Calculated properties

Calculations on CO₂ in Pbcn (at 2 GPa) with HSE06+D3 yield a calculated minimum direct band gap of 8.481 eV.